tetragonal Ti3Au (P4/mmm, no. 123), +2% biaxial (001) strain at constant perpendicular cell length; PBEsol; lowest optical phonon frequency at Γ (imaginary shown as negative): 97.66 cm-1
cubic MnCoNiZn (F-43m, no. 216); LDA+SOC; electronic DOS in a window of about ±0.2 eV centered on the Fermi energy: 0.571 states/eV per atom; highest spin moment of any atom: 2.780 μ_B; magnitude of the largest atomic orbital magnetic moment: 0.023 μ_B
rhombohedral Ge2SeTe (R-3m, no. 166); r2SCAN; lowest optical phonon frequency at Γ (imaginary shown as negative): -118.6 cm-1
orthorhombic CuSbTe (Pmn21, no. 31); r2SCAN; crystal density: 7.170 g/cm³; avg. NN distance rNN: 2.680 angstrom; cell parameter a: 4.041 angstrom; lattice parameter b: 5.367 angstrom; unit cell dimension c: 6.683 angstrom; ⟨dNN⟩ (Cu site, 6-fold coordination): 2.697 angstrom
cubic CaPbF6 (Fm-3m, no. 225), under 4 GPa pressure; HSE06+BSE; Eb (lowest direct exciton): 3.060 eV; spectral position of the lowest-energy bright exciton: 3.952 eV; n at 589 nm including e–h interaction: 1.522
trigonal Al2WO6 (P-31m, no. 162), biaxially strained by -3.6% in the (0001) plane; PBEsol; lowest optical phonon frequency at Γ (imaginary shown as negative): 267.7 cm-1; mean electronic dielectric constant ε∞: 5.293; direction-averaged n(0): 2.301; linear birefringence (e-ray index minus o-ray index): 0.252
FeO4 (I-42m), at 6 GPa; HSE06+D3; cell parameter a: 3.928 angstrom; unit cell dimension c: 7.455 angstrom; crystal density: 3.461 g/cm³
Cs3KAg4O4 (P1); SevenNet-l3i5 (machine-learned potential); polycrystalline shear modulus in the Voigt-Reuss-Hill approximation: 7.21 GPa; E_Hill: 19.39 GPa; Poisson's ratio (Voigt–Reuss–Hill average): 0.345; polycrystalline P-wave velocity: 2.655 km/s; vt (polycrystal): 1.292 km/s; Debye temperature from elastic constants: 139.2 K
orthorhombic Fr2Mn2BrCl5 (Amm2, no. 38); r²SCAN+rVV10 (remark: not the ground state); E_form: -1.97 eV per atom
orthorhombic La2NiZn (Amm2, no. 38); r2SCAN (remark: without LO-TO splitting); ω_max(Γ): 173 cm-1
rhombohedral HgSiF6 (R-3, no. 148); r2SCAN; directionally averaged hole effective mass (harmonic mean): 2.668 m_e
Au2Zn (C2/m); LDA; electronic DOS in a window of about ±0.4 eV centered on the Fermi energy: 0.261 states/eV per atom
tetragonal ScMo5 (P4/mmm, no. 123); r²SCAN+D3(BJ)-ATM; electronic DOS in a window of about ±0.4 eV centered on the Fermi energy: 0.768 states/eV per atom
tetragonal ZnPbSb2 (I-42d, no. 122); N12; electronic DOS in a window of about ±0.4 eV centered on the Fermi energy: 0.193 states/eV per atom
CsN3 (R-3m); r2SCAN (remark: without LO-TO splitting); ω_max(Γ): 2185 cm-1 [measured: CsN3 (I4/mcm): highest zone-centre phonon 2022 cm⁻¹ (azide antisymmetric stretch (nu3), infrared active)]
tetragonal CdAs2 (I4122, no. 98); r2SCAN; lowest optical phonon frequency at Γ (imaginary shown as negative): 51.49 cm-1; κl,avg (300 K): 3.454 W m⁻¹ K⁻¹; in-plane (⊥ c) lattice thermal conductivity at room temperature: 2.666 W m⁻¹ K⁻¹; lattice thermal conductivity κL along c at room temperature: 5.030 W m⁻¹ K⁻¹; isotopically pure lattice thermal conductivity κ_pure at room temperature, averaged over x, y and z: 3.478 W m⁻¹ K⁻¹
Hf2GaZn3 (R-3m); r2SCAN; crystal density: 10.67 g/cm³; avg. NN distance rNN: 2.716 angstrom; cell parameter a: 5.126 angstrom; unit cell dimension c: 12.78 angstrom; ⟨dNN⟩ (Zn site, 6-fold coordination): 2.573 angstrom
C2INO (P-1); r²SCAN+D3(BJ)-ATM; calculated minimum direct band gap: 2.374 eV
tetragonal TaAlC2 (P4/mmm, no. 123); RPA@r²SCAN (remark: doubtful: it includes the strain energy of another functional's geometry); E_form: -0.21 eV per atom
Mg4IrRhGe2 (P-6m2); r²SCAN-L; E_form: -0.47 eV per atom
rhombohedral Al2PSb (R3m, no. 160); MS-B86bl; mean atomic volume: 25.2 Å3/atom
cubic InCu4Sn (F-43m, no. 216); r2SCAN; electronic DOS in a window of about ±0.2 eV centered on the Fermi energy: 0.230 states/eV per atom; polarization-averaged intraband plasma energy: 6.310 eV; product of resistivity and electron mean free path, averaged over directions: 13.32 10⁻¹⁶ Ω m²
orthorhombic ZrAsSe (Immm, no. 71); LDA; mean atomic volume: 19.5 Å3/atom
monoclinic ScBr2I (C2/m, no. 12), using the TlBr2I cell parameters; rVV10; lowest optical phonon frequency at Γ (imaginary shown as negative): -148.3 cm-1